Formula	Case	Functional	Remark	Result
rearranged form of bare β-Si3N4(0001)	one impact of a neutral 25 eV Cl atom, incident along the normal, aimed at a point 0.1 Å from the highest Si atom, on a line that passes 0.10 Å from Si 0.6 Å below the top and 1.66 Å from N at the top, slab at 0 K, depths below the host's highest atom, negative above it	r2SCAN molecular dynamics	one trajectory, not a mean	kinetic energy of the slab (at 63.7 fs) 4.67 eV; kinetic energy of the slab (at 96.8 fs) 6.68 eV; kinetic energy of the slab (at 173 fs) 7.43 eV; kinetic energy of the slab (at 200.7 fs) 7.91 eV; kinetic energy of the slab (at 225.7 fs) 7.89 eV; kinetic energy of the slab (at 295.9 fs) 5.95 eV
Zr-substituted Hf site at the (110) twin boundary of monoclinic-phase HfO2	substituting for Hf 1.8 Å from the boundary plane, charge 0, one solute atom per 1.15 nm²	r2SCAN	not checked against measurements	segregation energy from a substitutional site in bulk HfO2 (negative if bound) -0.02 eV
pristine amorphous InGaZnO4	reaction TiCl4 → TiCl3* + Cl* (dissociative adsorption), 1.16 nm² cell	HSE06-D3(BJ)//r2SCAN+rVV10	r2SCAN+rVV10 missed its lab check on barriers; a lower path may exist; one patch of a glass that a learned potential made	activation barrier (from the adsorbed state) 0.39 eV; transition-state energy (relative to the separated reactants) -2.89 eV; reverse barrier 0.37 eV
theta-alumina	hafnium–hafnium defect pair (Hf_Al–Hf_Al), charge +1, spin 1/2, on the Al site with 6 O at a mean 1.93 Å and the Al site with 6 O at a mean 1.93 Å, about Cs symmetry, nucleus: Al with 4 O at 1.74 to 1.75 Å, 3.31 Å from the atom with the most spin	HSE06	the isotropic part lacks core polarization	principal ²⁷Al hyperfine value (smallest in size) 9.78 MHz; principal ²⁷Al hyperfine value (middle in size) 10.1 MHz; principal ²⁷Al hyperfine value (largest in size) 12.5 MHz